Co2Al3 (I4/mmm), (001) surface, 14.1 Å film
functional: v2-sregTM
vacuum work function: 3.56 eV

(101̄0) hexagonal Zr₃PtNi₂Zn₃ surface (#189), 6.0 Å film
functional: HISS
vacuum work function: 3.56 eV

(010) orthorhombic Cr₂B surface (#70), 5.5 Å film
functional: DFT-LDA
vacuum work function: 4.03 eV
observed: Cr2B (Fddd): work function = 2.46 eV (extrapolated to 0 K from linear high-temperature dependence)

Fe2C (Pbcm), (010) surface, 7.3 Å film
functional: HSE06 hybrid DFT
vacuum work function: 4.55 eV

(101̄0) trigonal LiTl₂TiCl₆ surface (#164), 11.9 Å film
functional: DFT (PBEsol)
vacuum work function: 4.06 eV

(101̄1) rhombohedral Ir₄Ni surface (#166), 9.3 Å film
functional: MS-B86bl
vacuum work function: 5.14 eV

(100) tetragonal BaAgBi surface (#129), 5.0 Å film
functional: DFT (PBEsol)
vacuum work function: 2.78 eV

(110) cubic VW₃ surface (#225), 4.4 Å film
functional: DFT-LDA
vacuum work function: 4.60 eV